PdSn3Bi3 (space group I4mm) by PET-MAD-S 1.6 (machine-learned potential) → lowest optical phonon at the zone centre (negative if imaginary) -41.02 cm⁻¹
GaB4P5 (space group R3m) by PET-OMat-S (machine-learned potential) → lowest optical phonon at the zone centre (negative if imaginary) 91.54 cm⁻¹
Ti3W3C4 (space group P3m1) by MACE-MPA-0 (machine-learned potential) → lowest optical phonon at the zone centre (negative if imaginary) -73.59 cm⁻¹
AuCd5 (space group P21/m) by PET-OMAD-S (machine-learned potential) (remark: doubtful: it relaxed to a cell whose proportions differ from the given one's by over 8%) → lowest optical phonon at the zone centre (negative if imaginary) 28.16 cm⁻¹
Pb3MgO (space group Pm-3m) by HSEsol+SOC → lowest optical phonon at the zone centre (negative if imaginary) -61.04 cm⁻¹
AlYZn2 (space group Fm-3m) by PET-OMAD-S (machine-learned potential) → lowest optical phonon at the zone centre (negative if imaginary) 138.3 cm⁻¹
Mg3Hg2Se2Te3 (space group Imm2) by MACE-MPA-0 (machine-learned potential) → lowest optical phonon at the zone centre (negative if imaginary) 19.31 cm⁻¹
LaCr2SiGeC (space group P4mm) by PET-OMat-S (machine-learned potential) → lowest optical phonon at the zone centre (negative if imaginary) 149.7 cm⁻¹
Sn3SeTe2 (space group P-3m1), +1% uniaxial strain along [0001] by PET-OMAD-S (machine-learned potential) → lowest optical phonon at the zone centre (negative if imaginary) 27.48 cm⁻¹
TaCo4Al5 (space group P4/mmm) by MACE-MPA-0 (machine-learned potential) → lowest optical phonon at the zone centre (negative if imaginary) 78.15 cm⁻¹
CuCNO (space group P63mc) by DFT (PBEsol) → lowest optical phonon at the zone centre (negative if imaginary) -86.02 cm⁻¹, mean electronic relative permittivity 4.267, onset of strong absorption (10 per μm) 3.048 eV, reflectance at 589 nm 16.51 %, refractive index at 589 nm 2.369, extinction coefficient at 589 nm 0.017
Ti6RuPd (space group Pm-3) by MACE-MPA-0 (machine-learned potential) → lowest optical phonon at the zone centre (negative if imaginary) 96.58 cm⁻¹
In2MnSn2S6 (space group C2/m) by MACE-MPA-0 (machine-learned potential) → lowest optical phonon at the zone centre (negative if imaginary) -60.54 cm⁻¹
CaPt2AlGa (space group P4/nmm) by DFT (PBEsol) → lowest optical phonon at the zone centre (negative if imaginary) 51.93 cm⁻¹
PbFe2Cl6 (space group P-31m) by MACE-MPA-0 (machine-learned potential) → lowest optical phonon at the zone centre (negative if imaginary) 47.71 cm⁻¹
Mg4HgSe5 (space group R-3m) by DFT (PBEsol) → lowest optical phonon at the zone centre (negative if imaginary) -29.33 cm⁻¹, onset of strong absorption (10 per μm) 2.150 eV, reflectance at 589 nm 33.15 %, refractive index at 589 nm 3.660, extinction coefficient at 589 nm 0.428, refractive index at 193 nm 2.212
Heusler VFe2Al, +1% biaxial strain in the (001) plane, other dimensions held by DFT-LDA → lowest optical phonon at the zone centre (negative if imaginary) 229.0 cm⁻¹
Sn2PbCdS4 (space group Cmmm) by vdW-DF-cx → lowest optical phonon at the zone centre (negative if imaginary) 45.44 cm⁻¹
IrBi2 (space group C2/m) by r2SCAN meta-GGA → lowest optical phonon at the zone centre (negative if imaginary) 51.78 cm⁻¹
Nb15Sn (space group Pm-3m) by MACE-MPA-0 (machine-learned potential) → lowest optical phonon at the zone centre (negative if imaginary) 102.5 cm⁻¹
AlB2-type CrB2 (space group P6/mmm), +3% biaxial strain in the (0001) plane by PET-OMat-S (machine-learned potential) → lowest optical phonon at the zone centre (negative if imaginary) 388.1 cm⁻¹
CaTiH5 (space group Imma) by DFT (PBEsol) → lowest optical phonon at the zone centre (negative if imaginary) -305.1 cm⁻¹
USeAs (space group P4/nmm) by DFT (PBEsol) → lowest optical phonon at the zone centre (negative if imaginary) 64.34 cm⁻¹
Pt2Pb3Se3Te2 (space group R-3m) by PET-OMat-S (machine-learned potential) → lowest optical phonon at the zone centre (negative if imaginary) 30.76 cm⁻¹
Ba4AgP (space group P2/m) by PET-OMat-S (machine-learned potential) → lowest optical phonon at the zone centre (negative if imaginary) 33.36 cm⁻¹
MoRuSi (space group Pnma) by PET-OMat-S (machine-learned potential) → lowest optical phonon at the zone centre (negative if imaginary) 114.3 cm⁻¹
AlB4As5 (space group Imm2) by MACE-MPA-0 (machine-learned potential) → lowest optical phonon at the zone centre (negative if imaginary) 88.01 cm⁻¹
MgZn2Te3 (space group I-4m2) by DFT (PBEsol) → lowest optical phonon at the zone centre (negative if imaginary) 46.63 cm⁻¹, mean electronic relative permittivity 7.758, long-wavelength refractive index (mean over directions) 2.785
TiW2Al2 (space group P4/mbm) by SevenNet-l3i5 (machine-learned potential) (remark: doubtful: it relaxed to a cell whose proportions differ from the given one's by over 8%) → lowest optical phonon at the zone centre (negative if imaginary) -79.73 cm⁻¹
InAl4BAs6 (space group P3m1) by GFN1-xTB (tight binding) → lowest optical phonon at the zone centre (negative if imaginary) -33.82 cm⁻¹
Rh5PtAl6 (space group Cmmm) by DFT (PBEsol) → lowest optical phonon at the zone centre (negative if imaginary) 105.1 cm⁻¹
W2CoPt9 (space group P4/mmm) by DFT (PBEsol) → lowest optical phonon at the zone centre (negative if imaginary) 61.80 cm⁻¹